Calculated properties

We ran PET-MAD-S 1.6 (machine-learned potential) on GeP3 in R-3m and found that its E_form is 0.0 eV/atom.
We ran PET-OMAD-S (machine-learned potential) on ScAg2Mg in Fm-3m and found that its E_form is -0.3 eV/atom.
When LaAuGe in P63mc is calculated with DFT-PBEsol, the E_form is -0.9 eV/atom.
We ran DFT-r2SCAN on YTiSn in P4/nmm and found that its E_form is -0.6 eV/atom.
In the lab, Ni3Ge (Pm-3m) shows a formation enthalpy of -117 kJ/mol, or -0.303 eV/atom. When L12 Ni3Ge is calculated with DFT-r2SCAN, the E_form is -0.3 eV/atom.
We ran DFT-r2SCAN on TaW2N3 in P-6m2 and found that its E_form is -0.5 eV/atom.
We ran BLYP on PbZnS2 in P-4m2 and found that its E_form is -0.6 eV/atom.
We ran DFT-r2SCAN on AlNbC2 in P3m1 and found that its E_form is -0.1 eV/atom.